Crystal, Symmetry, System, Functional, Remark, Result
trigonal GaB2P3, "P3m1, No. 156", -0.8% (0001) biaxial strain, r2SCAN, -, strain perpendicular to the (0001) plane 0.222 %
rhombohedral KNaPb2Br6, "R3, No. 146", +0.8% uniaxial deformation along [1-100], PET-OMat-S+D3(BJ) (machine-learned potential), -, volume 35.4 A^3/atom
Ca4SeTe3, Cmmm, -, SevenNet-l3i5 (machine-learned potential), -, volume 31.1 A^3/atom
Zr2RhAu, P4/mmm, -, PBEsol, -, direction-averaged resistivity scaling figure of merit (ρ0λ) 7.255 10⁻¹⁶ Ω m²; ρλ figure of merit for basal-plane transport 7.253 10⁻¹⁶ Ω m²; c-axis resistivity scaling figure of merit (ρ0λ) 7.259 10⁻¹⁶ Ω m²; νH 0.403; vL (polycrystal) 4.187 km s⁻¹; vt (polycrystal) 1.687 km s⁻¹
trigonal Hf4TiS6Se4, "P3m1, No. 156", +1% uniaxial deformation along [1-100], r²SCAN+D3(BJ), -, energy relative to the unstrained structure 0.934 meV per atom; stress along the uniaxial loading direction (positive for tension) 1.306 GPa
hexagonal Hf2GeN, "P63/mmc, No. 194", -, HSE06, without LO-TO splitting, top zone-centre optical mode 543 cm-1
orthorhombic BaSrNi4, "Immm, No. 71", -, HSE06, without LO-TO splitting, top zone-centre optical mode 256 cm-1
rhombohedral VRuCoSi3, "R3m, No. 160", -, AM05, doubtful: it includes the strain energy of another functional's geometry, formation energy from the elements -0.39 eV atom⁻¹
orthorhombic Li2GeSe3, "Imm2, No. 44", +1% (001) biaxial strain, HSE06, -, longest Se–neighbour distance in the first coordination sphere 2.641 Å; strain perpendicular to the (001) plane -1.108 %
rhombohedral La2SnSe, "R-3m, No. 166", -, PBEsol, -, frequency of the lowest Γ-point optical mode (negative values denote imaginary frequencies) 95.83 cm-1
tetragonal Mg2WAu3, "P4/mmm, No. 123", -, r2SCAN, -, volume 16.9 A^3/atom
rhombohedral BiSeCl, "R3m, No. 160", -, PET-OMAD-S+D3(BJ) (machine-learned potential), -, isotropic average of the lattice thermal conductivity tensor at 300 K 3.252 W/mK; in-plane (⊥ c) lattice thermal conductivity at 300 K 4.189 W/mK; c-axis lattice thermal conductivity at 300 K 1.379 W/mK; lattice thermal conductivity (κxx + κyy + κzz)/3 at 300 K with one isotope per element 3.278 W/mK
trigonal MgCd2F6, "P-31m, No. 162", -, PBEsol, -, volume 13.2 A^3/atom
cubic Rb4H3I, "Pm-3m, No. 221", -, LDA, -, vt (polycrystal) 1.650 km s⁻¹; Debye temperature from elastic constants 168.3 K
monoclinic ZrTaSi2, "P21/m, No. 11", -, r2SCAN, -, formation energy from the elements -0.69 eV atom⁻¹
CaTlSbBr5Cl, P1, -, ωB97X, -, calculated electronic band gap 7.45 eV